| crystal | space group | method | result |
|---|---|---|---|
| BiAm$_{3}$Ru$_{4}$O$_{14}$ | R$\bar{3}$m | r²SCAN | magnetic moment on the americium atom 5.22 μB |
| C$_{7}$HClKNO$_{4}$ | P2$_{1}$/c | HSE | calculated energy band gap 2.47 eV |
| FrLaNb2O7 | P4/mmm | r²SCAN | mean atoms-in-molecules (AIM) basin volume for Fr 37.2 Å³; mean atoms-in-molecules (AIM) basin volume for La 17.4 Å³; mean atoms-in-molecules (AIM) basin volume for Nb 9.3 Å³; mean atoms-in-molecules (AIM) basin volume for O 14.6 Å³ |
| Ag$_{4}$Mg$_{2}$F$_{9}$ | C2/c | HSE | calculated energy band gap 0.00 eV |
| AgBiZrS$_{4}$ | Imma | r²SCAN | mean Bader charge on silver atoms 0.51 e; mean Bader charge on bismuth atoms 1.41 e; mean Bader charge on zirconium atoms 2.19 e; mean Bader charge on sulfur atoms -1.03 e |
| Cu$_{2}$TaGe | P4/mmm | r²SCAN | mean Bader charge on copper atoms -0.26 e; mean Bader charge on tantalum atoms 1.11 e; mean Bader charge on germanium atoms -0.59 e |
| Ba3LuCrS6 (barium lutetium chromium sulfide) | R-3c | r2SCAN+rVV10 | m$_{h}$ (∥ ab) 7.5 m_e; hole eff. mass (c direction) 5.9 m_e |
| filled skutterudite BaOs$_{4}$Sb$_{12}$ | - | r²SCAN | ħω_p 1.91 eV; root-mean-square Fermi velocity 2.22 ×10⁵ m/s; λ × ρ$_{0}$ 35.7 ×10⁻¹⁶ Ω m² |
| La3Au2N | Cmcm | r²SCAN | second-order elastic constant C$_{11}$ 110 GPa; second-order elastic constant C$_{12}$ 60.2 GPa; second-order elastic constant C$_{13}$ 44.7 GPa; second-order elastic constant C$_{22}$ 105 GPa; second-order elastic constant C$_{23}$ 46.9 GPa; second-order elastic constant C$_{33}$ 86.0 GPa |
| In$_{2}$USnBr$_{8}$ | P$\bar{1}$ | r2SCAN+U | E$_{f}$ -1.12 eV per atom |
| chlorine monofluoride | P2$_{1}$/c | r2SCAN+rVV10 | energy above the hull (EAH) 65 meV atom⁻¹; E$_{coh}$ per atom 1.59 eV per atom; crystal density 2.55 g/cc |
| Ru4Rh7Pt | P-1 | r²SCAN | partial DOS of Ru 4d states at E$_{F}$ per eV and Ru atom 1.23; partial DOS of Rh 4d states at E$_{F}$ per eV and Rh atom 1.04; partial DOS of Pt 5d states at E$_{F}$ per eV and Pt atom 0.66 |
| Ag2PSe5 | P1 | r2SCAN+rVV10 | resistivity–mean free path product along the worst axis 117 ×10⁻¹⁶ Ω m² |
| Na$_{4}$SrF$_{6}$ | R$\bar{3}$c | r2SCAN with spin–orbit coupling | spin-orbit-induced spin splitting in the valence band 0.00 meV; linear spin-splitting coefficient for holes 0.00 eV Å; spin splitting Δ$_{CB}$ 0.00 meV; conduction-band spin-splitting coefficient α 0.00 eV Å |
| KTlBaF$_{6}$ | P$\bar{3}$1c | r²SCAN | energy above the hull (EAH) 85 meV atom⁻¹; E$_{coh}$ per atom 4.08 eV per atom; crystal density 4.55 g/cc; ΔH$_{f}$ (incl. SOC) -2.930 eV per atom |
| Sr$_{3}$Rh$_{4}$Bi$_{4}$ | I$\bar{4}$3m | r2SCAN+rVV10 | atomic volume 25.7 Å³/atom |
| Ti$_{2}$Ru$_{3}$Sn | P4/mmm | r²SCAN | unscreened Drude plasma energy 2.48 eV; minimum principal-axis bare plasma energy ħω_p,min 0.90 eV; position of the lowest plasmon resonance 14.76 eV; absorptance averaged over the solar spectrum in the opaque limit 45 %; luminous transmittance of a 10 nm thick film 14 %; bandwidth of hyperbolic dispersion 0.00 eV |
| Zr$_{3}$ZnAl$_{3}$ | C2/m | r²SCAN | principal EFG component V$_{zz}$ at the Zn site -4.66 ×10²¹ V/m²; EFG asymmetry (Zn) 0.20; size of the Zn NMR quadrupolar coupling C$_{Q}$ 13.8 MHz; highest NQR transition frequency for Zn 4.09 MHz |
| BaSc$_{2}$Te$_{4}$ | Pnma | r2SCAN+rVV10 | mean Bader charge on barium atoms 1.39 e; mean Bader charge on scandium atoms 1.71 e; mean Bader charge on tellurium atoms -1.20 e |
| Ca$_{2}$RuN$_{2}$ | C2/m | r²SCAN | occupation n_4d per Ru atom 6.8; Ru 4d-band center vs. E$_{F}$ (occupied states) -3.23 eV; occupation n_2p per N atom 4.4; N 2p-band center vs. E$_{F}$ (occupied states) -3.92 eV |
| AuGaCr$_{4}$S$_{8}$ | F$\bar{4}$3m | r²SCAN | electron effective mass for density of states calculations 0.45 m_e; conduction band effective density of states N$_{c}$ at 300 K 7.7e+18 cm⁻³; energy distance to the next-lowest conduction band with the same spin orientation 0.46 eV; m$_{h}$* 2.7 m_e; valence-band density-of-states effective mass 5.7 m_e; effective valence band density of states (300 K) 3.4e+20 cm⁻³ |
| Mn$_{2}$ZnN | Cmcm | r²SCAN | size of the N NMR quadrupolar coupling C$_{Q}$ 0.366 MHz; highest NQR transition frequency for N 0.309 MHz |
| Y$_{2}$CrMnSi$_{2}$C | Cm | r²SCAN | saturation magnetisation μ_0M_s 0.035 T; Fermi-level spin polarization -14 % |
| TiPd2Au2 | P21/m | r²SCAN | unscreened Drude plasma energy 3.28 eV; minimum principal-axis bare plasma energy ħω_p,min 2.79 eV; position of the lowest plasmon resonance 23.12 eV; absorptance averaged over the solar spectrum in the opaque limit 41 %; luminous transmittance of a 10 nm thick film 13 %; bandwidth of hyperbolic dispersion 0.00 eV |